DFT results

crystal & symmetry & system & method & N↑ − N↓ summed over all Li atoms [electrons] & N↑ − N↓ summed over all O atoms [electrons] & N↑ − N↓ summed over all Zn atoms [electrons] \\
\hline
wurtzite ZnO & P63mc, hexagonal & V_Zn-Li_Zn, spin-1 center in the -1 charge state, symmetry close to C1 & PBEsol on HSE06 geometries & 0.00 & 1.78 & 0.22 \\